According to r²SCAN, BaTiAs2 (P63/mmc) (on the lattice of BaHfAs2) has a frequency of the lowest Γ-point optical mode (negative values denote imaginary frequencies) of 56.77 cm-1.
According to GGA-PBEsol, NaLa2TaO6 (P21/c) (+2.25% shear strain between [010] and [100]) has a calculated lowest direct band-gap energy E_dir of 4.103 eV.